Calculated properties

| Crystal | Space group | Theory | Result |
|---|---|---|---|
| ordered Hf0.5Ti0.5O2 (310) | No. 141 | r²SCAN | surface formation energy 1.0 J m-2 |
| calcium pyrovanadate (Ca2V2O7) | No. 46 | r²SCAN | mass density 3.82 g/cm³; signed distance to the hull of all other phases (positive above) 127 meV/atom; E_coh 5.92 eV per atom |
| LiHgTaS4 | No. 82 | r²SCAN | clamped-ion permittivity ε_∞ computed with the r2SCAN functional 6.11 |
| Ca2Cu3Zn8Al6 | No. 166 | r²SCAN | electrical resistivity at 300 K 15 μΩ·cm |